{"formula": "Ni(tmeda)Cl2(ads) + Al(CH3)2Cl(ads) → Ni(tmeda)Cl(ads) + Al(CH3)2Cl2(ads) on NiAl(100) with Al termination", "case": "tmeda: tetramethylethylenediamine", "xc": "RPBE//rev-vdW-DF2", "remark": "this method puts whole depositions too far uphill", "reaction energy at infinite separation of the adsorbed species [eV]": -0.11}